Computed values

Q: What does DFT-LDA give for Y2Ni4AlSi3 (space group P-4m2, no. 115) ((001) in-plane biaxial strain of +1.6%) (remark: doubtful)?
A: The average DOS within approximately ±0.2 eV of the Fermi level is 0.527 states/eV per atom.

Q: What does PET-OMat-S (machine-learned potential) give for CsHg2TlTe4 (space group I222)?
A: The compression modulus is 8 GPa.

Q: What does DFT-LDA give for VPdPt (space group Pmmm)?
A: The average DOS within approximately ±0.4 eV of the Fermi level is 0.796 states/eV per atom.

Task: estimate the HSE06 hybrid DFT result for Cu2TiF6 (space group P-31m, no. 162).
Answer: theoretical energy gap 1.97 eV

Q: What does DFT (PBEsol) give for antiperovskite Lu3AlC (space group Pm-3m)?
A: The V/N is 20.6 Å³ per atom.

Task: estimate the EV93 result for Mn2NiMoO6 (space group R3, no. 146) (remark: doubtful).
Answer: magnetic moment 0.74 Bohr magnetons per atom

Task: estimate the r2SCAN meta-GGA result for CoNi4Ag3 (space group Cmmm, no. 65).
Answer: average DOS within approximately ±0.2 eV of the Fermi level 0.854 states/eV per atom, spin polarisation near the Fermi level -69.56 % and largest on-site spin moment 2.183 μ_B

Task: estimate the r²SCAN+rVV10 result for Hf3VN (space group Pm-3m, no. 221).
Answer: E_f -0.76 eV/atom

Task: estimate the SevenNet-l3i5 (machine-learned potential) result for Ca3ZrTi2O9 (space group P-3m1, no. 164) (remark: without LO-TO splitting).
Answer: ω_max(Γ) 890 cm⁻¹

Q: What does LAK give for VNbO4 (space group C2/c) (remark: doubtful: it includes the strain energy of another functional's geometry)?
A: The E_f is -2.77 eV/atom.

Task: estimate the DFT (PBEsol) result for CuInSnS4 (space group Imma).
Answer: V/N 20.4 Å³ per atom

Q: What does r²SCAN-L give for CsK5P2 (space group P3m1)?
A: The V/N is 36.4 Å³ per atom.

Q: What does MACE-MPA-0 (machine-learned potential) give for MgAl2P2 (space group P63/mmc, no. 194)?
A: The elastic constant C44 is 26.80 GPa, the Poisson's ratio (Hill) is 0.298, the longitudinal wave velocity of the polycrystalline aggregate is 7.131 km s⁻¹, the aggregate shear-wave velocity V_S is 3.827 km s⁻¹ and the elastic-constant Debye temperature T_D is 470.1 K.

Q: What does DFT-LDA give for MgPbHg6Se8 (space group Pm, no. 6) (remark: doubtful: it includes the strain energy of another functional's geometry)?
A: The E_f is -0.31 eV/atom.

Task: estimate the vdW-DF-cx result for La2AgSi2 (space group C2/m, no. 12).
Answer: average DOS within approximately ±0.2 eV of the Fermi level 0.611 states/eV per atom

Q: What does HISS give for Cu3IrCd8 (space group Pm-3m, no. 221)?
A: The compression modulus is 63 GPa.